Computed values

rev-vdW-DF2//r²SCAN+rVV10 run on α-cristobalite SiO2(101) with 4.9 single silanols per nm², reaction O-WCl3(OH)* + H2O → O-WCl2(OH)2* + HCl (co-reactant's ligand exchange; following O-H* + WCl5 → O-WCl4* + HCl and then O-WCl4* + H2O → O-WCl3(OH)* + HCl; the grafted W is bonded to one O and one OH of the surface), 1.63 nm² cell (remark: not checked against measurements) finished: E_ads before reaction (negative = bound) = -1.10 eV, ΔE_rxn from the separated reactants to the separated products = 0.16 eV, energy change from the separated reactants to the separated products, at the energetically preferred site found = 0.16 eV, energy of reaction from isolated reactants to adsorbed products, before any product desorbs = -0.22 eV, desorption energy of the gas-phase product = 0.38 eV
HSE06-D3(BJ)//r²SCAN+rVV10 with a ωB97M-V cluster correction run on H/Ge(111) at a coverage of one H on every top-layer Ge atom, etch step (*Ge)3Ge(OH) + H2O(g) → (*Ge)2Ge(OH)2 + *GeH (H2O breaking the Ge-Ge back bond), 1.25 nm² cell (remark: not checked against measurements) finished: adsorption energy E_ads before reaction (negative = exothermic) = -0.34 eV, reaction energy from separated reactants to product = 0.66 eV
HSE06-D3(BJ)//r²SCAN+rVV10 with a ωB97M-V cluster correction run on OH/NH-terminated β-Si3N4(0001) (6.0 OH/nm², 6.0 NH/nm²), etch step (*N)2(*NH)SiF + HF(g) → (*N)2SiF2···*NH2 (HF adding across the Si-N back bond (to *NH), with a neighbouring group of the surface as the proton's relay), 1.50 nm² cell (remark: not checked against measurements; the surface is metastable, as it has a lower form) finished: adsorption energy E_ads before reaction (negative = exothermic) = -0.56 eV
rev-vdW-DF2//r²SCAN+rVV10 run on dimerized silicon (100)-(2×1) with one Si–H bond per dimer atom, reaction Si-H* + Zr(NEtMe)4 → Si-NEtMe* + ZrH(NEtMe)3 (ligand's swap with surface hydrogen), 1.18 nm² cell (remark: not checked against measurements) finished: adsorption energy E_ads of the reactant (negative = exothermic) = -0.88 eV, ΔE_rxn (separated reactants → separated products) = 0.39 eV, E(adsorbed products before desorption) − E(separated reactants) = -0.52 eV, E_des of the gas-phase product = 0.91 eV